Computed values

[DFT (PBEsol)] 4H-SiC (space group P63mc), interstitial Ga, in the lowest form on its migration path (remark: a rival form or path lies close; not checked against measurements): lowest principal value of the elastic dipole (positive if it expands the crystal) (charge +1, Fermi level at the valence band top) = 18.9 eV, middle principal value of the elastic dipole (positive if it expands the crystal) (charge +1, Fermi level at the valence band top) = 19.1 eV, highest principal value of the elastic dipole (positive if it expands the crystal) (charge +1, Fermi level at the valence band top) = 24.2 eV